L10 iron palladium, transition: Curie by r2SCAN linear response -> mean-field Curie temperature by linear response 1246 K, Curie-Weiss temperature by linear response 1246 K, magnon bandwidth by linear response 319 meV, spin-wave stiffness by linear response 490 meV Å²